First-principles data

Calculations on an O atom (bonded to 1 In and 2 Ga; 2.79 Å from the defect) at an O vacancy with one H 2.1 Å away (charge -1; as H on metal; the missing O was bonded to 1 In and 2 Ga; the metals nearest to the vacant site are Ga at 1.6 Å, Ga at 1.6 Å, In at 2.3 Å, Ga at 3.5 Å and Ga at 3.8 Å) in amorphous indium gallium zinc oxide with an atomic ratio of In:Ga:Zn = 2:3:1 with r2SCAN (remark: such values missed their lab check; a learned potential made the glass; metals trap two of the electrons, and in HSE06 such forms are almost never as stable as charge +1) yield a nuclear quadrupole coupling constant C_Q of ¹⁷O of 5.22 MHz and an electric-field-gradient (EFG) asymmetry η of 0.50. With DD-PBE0 on HSE06 geometries, we obtain for a Zr–O defect pair (Zr_{La}–O_{i}) in hexagonal La2O3 (space group P-3m1) (charge 0, spin 1/2, about Cs symmetry, nucleus: La with 7 O at 2.33 to 2.91 Å, 5.29 Å from the atom with the most spin) (remark: this charge is never the stable one; the isotropic part lacks core polarization) a ¹³⁹La isotropic hyperfine coupling constant of -5.71 MHz and an anisotropic HF constant b of ¹³⁹La (defined by A∥ = a + 2b) of 0.42 MHz. Calculations on Li interstitial at the P-core Lomer dislocation in InP (space group F-43m) (Burgers vector 1/2⟨110⟩, line along ⟨110⟩, glide plane (001), core structure: 5/7 ring, one defect per 16.7 Å of line) with r2SCAN (remark: the crystal between the cell's cores is strongly sheared) yield a shortest interatomic distance to Li at the core in charge state +1 of 2.44 Å, a Löwdin charge on Li at the dislocation core in charge state +1 of 0.74 e, a separation between the most favourable binding site and the centre of the dislocation core in charge state +1 of 9.1 Å and a Voronoi excess volume, before segregation, of its most favourable core site at charge +1 of 1.6 %. With r2SCAN with semicore states, we obtain for an In atom (bonded to 5 O at 2.06 to 2.26 Å) in amorphous indium gallium zinc oxide with an atomic ratio of In:Ga:Zn = 4:1:1 (defect-free, quenched sample 5) (remark: such values missed their lab check, which had only other elements; a learned potential made the glass) a nuclear quadrupole interaction constant C_Q(¹¹⁵In) of 181 MHz. Calculations on interstitial Ga near the interface of amorphous Al2O3 on amorphous InGa3Zn2O8 (1.3 Å into the amorphous InGa3Zn2O8 from interface 1, bonded to 4 O at charge +3, bonded to 1 Ga + 3 O at charge +1) with TASK (remark: one site in one model; includes a wider rearrangement of the stack; the defect moves or rebonds away from this site; not converged with the cell's size; an unsure charge correction; the same calculation in HSE06 missed its lab check) yield a Fermi level above the amorphous InGa3Zn2O8 VBM at which charge states +3 and +1 have equal formation energy of 2.57 eV. Calculations on diffusion of the pair of substitutional S and a vacancy on Si sites along the (113) twin boundary in C54 TiSi2 (with a the shortest axis and c the longest) with r2SCAN (remark: not checked against measurements) yield a migration activation energy E_a,m parallel to [1-10] of 1.34 eV, a migration energy barrier for the in-plane direction perpendicular to [1-10] of 1.51 eV, a migration barrier along the easiest direction, referenced to bulk of 0.44 eV and a migration barrier in the easiest direction minus the bulk's, plus the segregation energy of -1.40 eV. Calculations on substitutional Mo on the Ga site (Mo_{Ga}) in α-GaN (charge +2, spin 1/2, about Cs symmetry, nucleus: Ga with 4 N at 1.92 to 2.03 Å, 3.22 Å from the atom with the most spin, mean of 2 alike) with PBEsol on HSE06 geometries yield a ⁶⁹Ga quadrupole coupling constant of 28.0 MHz and an integrated spin magnetization in the atom's Voronoi volume of 0.011 electrons. Calculations on a freestanding 1.12-nm-thick (101)-oriented thin film of CuAl2 (space group I4/mcm) (18 atomic layers, both faces Al-terminated and cut 0.34 Å above the next Cu layer, with 4.3 N atoms/nm² adsorbed in an ordered layer on the top face) with r2SCAN (remark: partly reconstructed from the ideal cut) yield a density of states at the Fermi energy per conductor atom of 0.350 states/(eV atom). Calculations on substitutional Co on the Ti site (Co_{Ti}) in anatase (TiO2) (charge -1, spin 2, about Cs symmetry, nucleus: O with 2 Ti at 1.92 to 1.93 Å and 1 Co at 1.96 Å, 1.96 Å from the atom with the most spin) with r2SCAN on HSE06 geometries yield a ¹⁷O quadrupolar coupling constant C_Q of 1.06 MHz and an integrated spin magnetization in the atom's Voronoi volume of 0.191 electrons. With RPBE ΔSCF on r2SCAN+rVV10 geometries, we obtain for a surface Mo atom (bonded to 10 Mo, and to Nb and Cl of the adsorbate; 0.1 Å above the adsorbate-free surface's top heavy atom; one of 4 alike) beside reacted NbCl5 (split into Cl2Nb (on Mo) and 3 × Cl (on Mo)) on bare Mo(110) (coverage 0.89 per nm²) (remark: its lab check passed, but had no case like this; other products may be lower) an E_B(Mo 3d5/2) (E_F = 0, calibrated to one experimental line) of 227.74 eV and a Mo 3d5/2 core-level shift with respect to the substrate line of -0.16 eV. Calculations on a C–vacancy defect pair (C_{Al}–V_{O}) in alpha-Al2O3 (net spin 2 μB at charge -1 and 1 μB at charge -2) with HSE06 (remark: the same atoms are lower as another defect; it has rearranged away from the named sites; such energies were too low in their lab check) yield a vertical photoluminescence energy for electron capture at charge -1 of 1.71 eV, an optical ionization energy (vertical) for electron detrapping from charge -2 of 5.26 eV, a vertical emission energy for radiative capture of a hole by the defect in charge state -2 of 2.85 eV and a vertical photoionization energy for hole emission from charge state -1 of 6.41 eV. With HISS, we obtain for Ti on Hf's site next to interstitial H in monoclinic HfO2 (space group P21/c) (net spin 1 μB at charge 0 and 0 μB at charge -1, in a metastable form at charge 0) (remark: one charge is never the lowest (negative U); a lower electronic state was found; one vibration describes it poorly; the host also self-traps holes; such values missed their lab check) a full width at half maximum of the emission band at 0 K for hole capture at charge -1 of 0.58 eV. Calculations on anti-site disordering in CoAl (space group Pm-3m) (long-range order parameter 0.51, where 1 is ordered and 0 random, begun with parallel moments) with PBEsol (remark: a cell changed shape, which a film might not allow) yield a crystallographic density D_x of 6.02 g/cc and a ΔV/V_0 vs. the defect-free crystal with equal site count (uncertainty ≥ 0.5 percentage points) of 5.6 %. With HSE06, we obtain for polar orthorhombic (Pca21) Hf0.5Zr0.5O2 with Sc on 6.25% of the cation sites and H on 3.12% of the anion sites (stress-free, one quasi-random Hf15Zr15Sc2O62H2 cell, single domain, axis 1 the long one and 3 along the polarization as counted from fluorite) (remark: not checked against measurements) a stiffness tensor element c11 of 361 GPa, a stiffness tensor element c22 of 400 GPa, a stiffness tensor element c33 of 400 GPa, a stiffness tensor element c23 of 129 GPa, a stiffness tensor element c13 of 103 GPa and a stiffness tensor element c12 of 136 GPa. With optB88-vdW//rev-vdW-DF2, we obtain for the reaction HfI4* → HfI3* + I* on Si-terminated HfSi(210) (axes b < c < a) (remark: this method puts whole depositions too far uphill) a surface reaction energy ΔE, each adsorbate in its own cell of 0.04 eV. With rev-vdW-DF2, we obtain for the band of the Si-O stretch of OH bonded to Si (the 3rd highest in wavenumber of 3 such; one mode per cell) at the reacting site before the step O-H* + O-SiMe2(NMe2)* → (O)2SiMe2* + HNMe2 (earlier: SiMe2(NMe2)2 binds at O-H and loses NMe2 as HNMe2) on a-SiO2 terminated by OH at an areal density of 4.1 nm⁻² (1.5 nm² cell) (remark: not checked against measurements; one small patch, and a learned potential made the glass) an absolute IR intensity A per cell (E-field perpendicular to the surface) of 8.8 km/mol. With harmonic transition-state theory on r2SCAN+rVV10//rev-vdW-DF2, we obtain for Si3H8* → SiH3SiHSiH3* + H* on Co/Si-terminated CoSi(100) with 3.4 preadsorbed CH2CHCH2 per nm² (1.17 nm² cell) (remark: the same calculation in rev-vdW-DF2 missed its lab check on clean surfaces' barriers; the layer rearranges into a higher form than its reference, and a lower one may exist; the slab's lower magnetic state isn't used) a log10 k_b (s⁻¹ per site, unit coverages) at 300 °C of 10.6 and a log10 of the reactive uptake coefficient at 300 °C, excluding site blocking by the layer of 0.0. Calculations on substitutional Zn on the Sn site (Zn_{Sn}) in rutile SnO2 (space group P4_2/mnm) (charge +1, spin 3/2, about Cs symmetry, nucleus: Sn with 6 O at 2.06 to 2.09 Å, 4.24 Å from the atom with the most spin, mean of 2 alike) with r2SCAN on HSE06 geometries (remark: a lower, rearranged state exists) yield an integrated spin magnetization in the atom's Voronoi volume of 0.000 electrons. With HSE06-D3(BJ)//r2SCAN+rVV10, we obtain for the reaction NH2N(CH3)2(g) → NH2* + N(CH3)2* (dissociative adsorption; NH2 goes to the In atom and N(CH3)2 to the N atom) at two bonded surface atoms (bare In and bare N) on adsorbate-free InN(10-10) (1.61 nm² cell) (remark: not checked against measurements; a carrier lies partly on the slab's underside) an E_ads of the unreacted molecule (negative = bound) of -2.01 eV and an overall reaction energy, from the separated reactants to the product of -2.24 eV. With harmonic transition-state theory on optB88-vdW//rev-vdW-DF2, we obtain for the reaction Rh(CH3C(O)CHC(CH2)O)(acac)2* → Rh(acac)2* + CH3C(O)CHC(CH2)O* on Rh(111) precovered with 23.5 B per nm² (1.57 nm² cell, acac: acetylacetonate) (remark: the same calculation in rev-vdW-DF2 missed its lab check on clean surfaces' barriers; the surface itself rearranges; the layer rearranges into a lower form than its reference; the layer has a lower arrangement that the search missed; counts from the reactant's rearranged layer; the search may have missed a lower arrangement of the layer) a log10 of the forward rate constant in s⁻¹ at 200 °C of 9.0, a log10 of the forward rate constant in s⁻¹ at 300 °C of 9.9 and a log10 of the forward rate constant in s⁻¹ at 400 °C of 10.5. Calculations on a Ga atom (bonded to 4 O; to 5 O without the defect; 3.50 Å from the defect) at an O vacancy (charge +2; the missing O was bonded to 2 In and 1 Ga; nearest metals In at 2.2 Å, In at 2.3 Å, Ga at 2.8 Å, Ga at 3.3 Å and Ga at 3.5 Å) in amorphous In-Ga oxide (In:Ga = 1:2) with r2SCAN (remark: not checked against measurements; a learned potential made the glass; includes a lasting rearrangement of the glass; without the cell's charged background, about 0.2 eV higher per unit of positive charge; with the core hole its sign may differ) yield an initial-state chemical shift of the Ga 1s binding energy from its mean in the defect-free film of -0.34 eV and a Ga 1s binding energy shift in the initial-state approximation, relative to the same atom without the defect of -0.39 eV. With DD-RSH-CAM, we obtain for substitutional B on the Cd site (B_{Cd}) in ordered Mg0.75Cd0.25Te (space group P-43m) (an ordered alloy) (remark: a further charge may be stable; this method missed its lab check) a highest stable defect charge state of 1 e and a lowest stable charge state of -1 e. With PBEsol ΔSCF on r2SCAN geometries, we obtain for Al on Ti's site next to Nb on Ti's site in tetragonal SrTiO3 (space group I4/mcm) (charge 0, atom: O with 1 Al at 1.92 Å, 1 Nb at 1.96 Å and 4 Sr at 2.74 to 2.82 Å, 1.9 Å from the defect) (remark: such values missed their lab check) an O 1s core-level shift relative to the same site in the perfect crystal of 0.31 eV and an O 1s core-level binding energy shift relative to the average over O sites in the perfect crystal of 0.32 eV. With HSE06 ΔSCF on r2SCAN geometries, we obtain for a Ga atom (with a share of the trapped electrons; neighbours O at 1.89, 1.90 and 1.93 Å; nearest metal Ga at 2.52 Å; 4.05 Å from the defect) at an O vacancy holding one H (charge -1; as H on metal; the missing O was bonded to 3 Ga; nearest metals Ga at 2.0 Å, Ga at 2.0 Å, Ga at 2.6 Å, Ga at 2.7 Å and Ga at 3.0 Å) in amorphous Ga2O3 (a-Ga2O3) (remark: not checked against measurements; a learned potential made the glass; metals trap two of the electrons; without the cell's charged background, about 0.2 eV higher per unit of positive charge) a Ga 2p XPS binding energy shift vs. the mean over Ga atoms in the defect-free film of -0.76 eV.